crystal, symmetry, case, theory, bulk modulus B0 [GPa]
trigonal Al3CuIrMo3, No. 156, -, DFT-PBEsol, 172
hexagonal Nb5C2N3, No. 187, -, PET-OMat-S (machine-learned potential), 293
orthorhombic SnCSi6, No. 25, -, HSEsol, 101
TiSnPtSe6, Cm, -, MACE-MPA-0+D3(BJ) (machine-learned potential), 38
orthorhombic TiLiNO, No. 59, -, SevenNet-l3i5 (machine-learned potential), 135
hexagonal InCu2Ag3, No. 187, -, DFT-PBEsol, 111
tetragonal Sn2Mg2Sr, No. 139, -, hybrid DFT (HSE06), 42
tetragonal AlScBeSe4, No. 82, -, BEEF-vdW, 39
hexagonal Pt5W, No. 189, -, DFT (r2SCAN), 294
orthorhombic Al4N3P, No. 25, -, hybrid DFT (HSE06), 163
MgZnHf4In6, C2/m, -, DFT-PBEsol, 96
hexagonal Ga5CuSc3, No. 189, -, PET-OMat-S (machine-learned potential), 85
BaNiBr6, R-3m, -, PET-OMAD-S (machine-learned potential), 26
cotunnite-type PbBr2, No. 62, at 2 GPa, PET-OMAD-S (machine-learned potential), 35
tetragonal AlAuSc2, No. 123, -, PET-OMat-S (machine-learned potential), 84
monoclinic TiZrGeSi3, No. 5, -, DFT-PBEsol, 139
rhombohedral GaIn3AsSb3, No. 160, -, MACE-MPA-0 (machine-learned potential), 45
tetragonal Ir2LaB2N, No. 139, -, DFT-PBEsol, 246
orthorhombic VWTa2C4, No. 65, -, MACE-MPA-0 (machine-learned potential), 353
RbSrRhF6, P312, -, DFT-PBEsol, 53
monoclinic Au4K4Se3S, No. 6, -, PET-MAD-S 1.6 (machine-learned potential), 12
rhombohedral Bi2BaNa4, No. 166, -, vdW-DF-cx, 21
tetragonal AgZr2Mg2, No. 139, -, DFT-PBEsol, 72
orthorhombic Al4NiPt2Co, No. 65, -, PET-OMat-S (machine-learned potential), 172